GGA-PBEsol gives ordered Rb0.5K0.5TlIn2Te2 (C2/m) a volume per atom of 33 Å^3/atom.
r²SCAN gives SnCd4S5 (Imm2) an E_f of -0.7 eV/atom.
HSE06 gives CrB (Pnma) an average DOS within approximately ±0.2 eV of the Fermi level of 0.459 states/eV per atom.
r²SCAN gives Pt4Os (I4/m) a calculated density of 21.54 g/cc, a nearest-neighbor distance averaged over all atoms of 2.731 Å, a lattice parameter a of 6.189 Å, a unit cell dimension c of 3.907 Å and a mean bond length between the Os site and its 12 nearest neighbours of 2.756 Å.
r²SCAN predicts that MoCs2O2S2 (C2/c) ((001)-plane biaxial strain: -3.6%, cell clamped out of plane) has a total energy per atom referenced to zero strain of 11.15 meV/atom and a mean in-plane stress σ∥ (positive = tensile) of -1.910 GPa.
GGA-PBEsol predicts that ordered Zn0.5Cd0.5HOF (Pm) has a harmonic mean of the directional hole effective masses of 1.574 m_e, a Voigt–Reuss–Hill shear modulus of 22.41 GPa, a VRH Young's modulus of 62.48 GPa, a Hill-averaged Poisson ratio of 0.394 and a speed of sound (longitudinal, polycrystalline) of 4.998 km/s.
MACE-MPA-0 (machine-learned potential) gives CdAuLaGe2 (I-4m2) a bulk elastic modulus of 75 GPa.
rev-vdW-DF2 predicts that Ta2GaC (R3m) has an average DOS within approximately ±0.2 eV of the Fermi level of 0.352 states/eV per atom and a Fermi-surface average of vF of 5.364 10⁵ m/s.
WC gives AsOF (P21) a calculated VBM–CBM gap of 3.6 eV.
r²SCAN predicts that CdAgSeF (P4/nmm) has a volume per atom of 18 Å^3/atom.
PET-OMat-S (machine-learned potential) gives ordered MgPb2Se2.5Te0.5 (P3m1) (remark: without LO-TO splitting) a highest-frequency Γ mode without LO–TO splitting of 251 1/cm.
r2SCAN+rVV10 gives MgAs2 (I4122) an E_f of -0.4 eV/atom.
HSE06 predicts that Rb4Li2BiSb (Amm2) (+3% uniaxial strain along [001], other dimensions held) (remark: without LO-TO splitting) has a highest-frequency Γ mode without LO–TO splitting of 406 1/cm.
r²SCAN predicts that TeO3 (R-3c) (+0.8% uniaxial strain along [0001]) has a total energy per atom referenced to zero strain of 0.510 meV/atom and a uniaxial tensile stress (negative in compression) of 1.792 GPa.
GGA-PBEsol gives Mg2AlBiO6 (R3) (remark: doubtful) a harmonic mean of the directional hole effective masses of 2.193 m_e.
When CaF2 (fluorite, Fm-3m) is measured, the formation enthalpy is -291.5 kcal/mol, or -4.214 eV/atom. HSE06 gives cotunnite-type CaF2 (remark: doubtful: it includes the strain energy of another functional's geometry) an E_f of -4.0 eV/atom.